Computed values

* Ga2Au2SiO4 [P-3m1, #164]: r²SCAN atomic volume 12.8 Å^3/atom
* YBeBO4 [I-4]: r²SCAN D_calc 4.28 g/cm³, energy relative to competing phases 122 meV atom⁻¹, crystal binding energy relative to isolated atoms 6.78 eV/atom